monoclinic Cs3ScICl5 (Cc) by derived from HSE06, and from the study of self-trapping (r2SCAN+rVV10, with the carrier's self-interaction removed) → calculated energy gap minus the level depth of the self-trapped hole polaron 2.40 eV
antifluorite K2O (Fm-3m) by derived from HSE06, and from the study of self-trapping (r2SCAN, with the carrier's self-interaction removed) → calculated energy gap minus the level depth of the self-trapped hole polaron 2.05 eV